DFT results

Crystal	Symmetry	Case	Theory	Result
A15 trimolybdenum silicide	Pm-3n	applied [110]–[001] shear of +3%	PBEsol	mean distance to the nearest neighbour 2.498 Å; shortest distance from Mo to its first shell of neighbours 2.432 Å; longest distance from Mo to its first shell of neighbours 3.018 Å
CoAg	P63/mmc	on the lattice of CoPd	PBEsol	mean distance to the nearest neighbour 2.599 Å; mean distance from the Ag site to its 12 nearest neighbours 2.623 Å
CuCoAl2	P4/mmm	at the lattice parameters of TiCoAl2	PBEsol	mean distance to the nearest neighbour 2.666 Å; mean distance from the Cu site to its 12 nearest neighbours 2.682 Å
TeSe2	P43212	+2% (110) biaxial strain, out-of-plane dimension fixed	PBE	mean distance to the nearest neighbour 2.614 Å; shortest distance from Te to its first shell of neighbours 2.613 Å; longest distance from Te to its first shell of neighbours 2.823 Å
CrNbTe4	-	atomically thin sheet, biaxial in-plane strain ε = +4%	PBE	mean distance to the nearest neighbour 2.759 Å; height between the outermost atoms 3.460 Å; shortest distance from Cr to its first shell of neighbours 2.748 Å; longest distance from Cr to its first shell of neighbours 2.749 Å
ordered GeS1.5Se0.5	-	atomically thin sheet, at the lattice parameters of Sn2S3Se	PBEsol	mean distance to the nearest neighbour 2.492 Å; height between the outermost atoms 2.782 Å; mean distance from the Ge site to its 6 nearest neighbours 2.517 Å
HfTiZr2O8	I-42m	+3% (100) biaxial strain, out-of-plane dimension fixed	PBEsol	mean distance to the nearest neighbour 1.990 Å; shortest distance from Ti to its first shell of neighbours 1.864 Å; longest distance from Ti to its first shell of neighbours 1.864 Å
TiSSe	-	atomically thin sheet	PBEsol	mean distance to the nearest neighbour 2.461 Å; height between the outermost atoms 3.113 Å; lattice constant a 3.360 Å; mean distance from the Ti site to its 6 nearest neighbours 2.490 Å
RhHgPb4	I422	+1.5% uniaxial strain along [100], other dimensions held	r2SCAN	mean distance to the nearest neighbour 3.025 Å; shortest distance from Rh to its first shell of neighbours 2.870 Å; longest distance from Rh to its first shell of neighbours 3.132 Å
ThGa	Cmcm	at the lattice parameters of ThAl	r2SCAN	mean distance to the nearest neighbour 2.921 Å; mean distance from the Ga site to its 2 nearest neighbours 2.674 Å
Ta3SbO10	Pmm2	uniaxial ε_[001] = +2.4%, ε⊥ = 0	PBEsol	mean distance to the nearest neighbour 1.942 Å; shortest distance from O to its first shell of neighbours 1.889 Å; longest distance from O to its first shell of neighbours 2.277 Å
ZrMoPd6	Pmm2	at the lattice parameters of ZrMoNi6	PBE	mean distance to the nearest neighbour 2.556 Å; mean distance from the Pd site to its 12 nearest neighbours 2.607 Å
YLuSi2O7	C2	-2.25% (001) biaxial strain, out-of-plane dimension fixed	PBE	mean distance to the nearest neighbour 1.731 Å; shortest distance from Si to its first shell of neighbours 1.624 Å; longest distance from Si to its first shell of neighbours 1.637 Å
TaVS5	Amm2	at the lattice parameters of TaNbS5	PBEsol	mean distance to the nearest neighbour 2.332 Å; mean distance from the V site to its 6 nearest neighbours 2.371 Å
Ta4WVC6	P3m1	-3.6% (0001) biaxial strain, out-of-plane dimension fixed	PBE	mean distance to the nearest neighbour 2.142 Å; shortest distance from V to its first shell of neighbours 2.081 Å; longest distance from V to its first shell of neighbours 2.086 Å
YIn2N3	C2/c	-4.5% (001) biaxial strain, out-of-plane dimension fixed	r2SCAN	mean distance to the nearest neighbour 2.256 Å; shortest distance from Y to its first shell of neighbours 2.305 Å; longest distance from Y to its first shell of neighbours 2.355 Å
WMoSe2Te2	P3m1	uniaxial ε_[1-100] = +1.6%, ε⊥ = 0	rev-vdW-DF2	mean distance to the nearest neighbour 2.616 Å; shortest distance from Mo to its first shell of neighbours 2.558 Å; longest distance from Mo to its first shell of neighbours 2.733 Å
MnAuSb	P4/nmm	at the lattice parameters of LiAuSb	LDA	mean distance to the nearest neighbour 2.715 Å; mean distance from the Mn site to its 10 nearest neighbours 2.959 Å
titanium diselenide (TiSe2)	-	atomically thin sheet, biaxial in-plane strain ε = -2%	PBE	mean distance to the nearest neighbour 2.553 Å; height between the outermost atoms 3.170 Å; shortest distance from Ti to its first shell of neighbours 2.553 Å; longest distance from Ti to its first shell of neighbours 2.553 Å
SrCaTi2O6	P4/mmm	at the lattice parameters of BaCaTi2O6	r2SCAN	mean distance to the nearest neighbour 2.125 Å; mean distance from the Sr site to its 12 nearest neighbours 2.787 Å
Ir2RhNiAl4	P4mm	+2.25% (001) biaxial strain, out-of-plane dimension fixed	PBE	mean distance to the nearest neighbour 2.612 Å; shortest distance from Ir to its first shell of neighbours 2.646 Å; longest distance from Ir to its first shell of neighbours 3.068 Å
Ga2AsCl	Pmn21	+3.38% shear strain between [001] and [010]	PBEsol	mean distance to the nearest neighbour 2.425 Å; shortest distance from Ga to its first shell of neighbours 2.357 Å; longest distance from Ga to its first shell of neighbours 2.879 Å
W2C	Pbcn	+1.6% uniaxial strain along [001], other dimensions held	PBEsol	mean distance to the nearest neighbour 2.107 Å; shortest distance from C to its first shell of neighbours 2.107 Å; longest distance from C to its first shell of neighbours 2.122 Å
In2Ga5AlN8	P3m1	+1.6% (0001) biaxial strain, out-of-plane dimension fixed	PBE	mean distance to the nearest neighbour 1.990 Å; shortest distance from Al to its first shell of neighbours 1.891 Å; longest distance from Al to its first shell of neighbours 2.007 Å
gallium borate (GaBO3)	R-3c	at the lattice parameters of InBO3	PBE	mean distance to the nearest neighbour 1.570 Å; mean distance from the Ga site to its 6 nearest neighbours 2.187 Å
B2 TaMo	-	applied [001]–[110] shear of +1.8%	PBEsol	mean distance to the nearest neighbour 2.745 Å; shortest distance from Mo to its first shell of neighbours 2.745 Å; longest distance from Mo to its first shell of neighbours 2.792 Å
Ta2Nb2V3N7	C2/m	+2.4% (001) biaxial strain, out-of-plane dimension fixed	r2SCAN	mean distance to the nearest neighbour 2.084 Å; shortest distance from N to its first shell of neighbours 1.997 Å; longest distance from N to its first shell of neighbours 2.430 Å
ZrMoN2	P-3m1	+3% (11-20) biaxial strain, out-of-plane dimension fixed	PBEsol	mean distance to the nearest neighbour 2.247 Å; shortest distance from Mo to its first shell of neighbours 2.217 Å; longest distance from Mo to its first shell of neighbours 2.225 Å
Al5B2N7	R3m	on the lattice of Ga5B2N7	r2SCAN	mean distance to the nearest neighbour 1.784 Å; mean distance from the Al site to its 4 nearest neighbours 1.897 Å
CdHgTe2	P-4m2	+2% uniaxial strain along [100], other dimensions held	PBEsol	mean distance to the nearest neighbour 2.832 Å; shortest distance from Hg to its first shell of neighbours 2.837 Å; longest distance from Hg to its first shell of neighbours 2.844 Å
chalcopyrite magnesium silicon nitride	I-42d	uniaxial ε_[110] = -2.25%, ε⊥ = 0	PBE	mean distance to the nearest neighbour 1.833 Å; shortest distance from N to its first shell of neighbours 1.751 Å; longest distance from N to its first shell of neighbours 1.755 Å
27R-silicon carbide	-	uniaxial ε_[1-100] = +2%, ε⊥ = 0	PBEsol	mean distance to the nearest neighbour 1.896 Å; shortest distance from C to its first shell of neighbours 1.894 Å; longest distance from C to its first shell of neighbours 1.911 Å